First-principles data

Within OFR2, MgAlInSnO6 [R3, #146] is found to have an energy of mixing from MgIn2SnO6 and MgAl2SnO6 in the R3 structure of 13.71 meV/atom.